Calculated properties

Compound	Symmetry	Case	Functional	Remark	Result
In6N3PAs2	P31m	-	hybrid DFT (HSE06)	doubtful: it includes the strain energy of another functional's geometry	heat of formation 0.1 eV/atom
B1 Cu1 S2	I-42d, #122	As(B) defect, 1 in 10	SevenNet-l3i5+D3(BJ) (machine-learned potential)	-	substitution energy 1.7 eV
CuZnBi	F-43m	(110) surface, 4.4 Å film	DFT (r2SCAN)	doubtful	near-Fermi-level density of states (DOS, window half-width ≈ 0.2 eV) 0.224 states/eV per atom
La1 Ni1 Rh1 Si2(100) surface	I-4m2, #119	4.1 Å film	DFT (PBEsol)	-	surface energy per unit area 1.7 J/m²
As3 Se1 Te4 Y8	R-3m, #166	Te(i) (q = 0) defect, 32-atom cell	DFT (PBEsol)	-	near-Fermi-level density of states (DOS, window half-width ≈ 0.4 eV) 0.327 states/eV per atom
As2 Te2 Ti1 Zr1	Imm2, #44	-	DFT (r2SCAN)	-	near-Fermi-level density of states (DOS, window half-width ≈ 0.4 eV) 0.209 states/eV per atom
Cr1 W8	I4/mmm, #139	-	DFT (r2SCAN)	-	volume per atom 15 Å³ per atom
Sc4SbTe3	I4/mmm	(100) surface, 11.6 Å film	HISS	doubtful: it includes the strain energy of another functional's geometry	surface energy per unit area 0.3 J/m²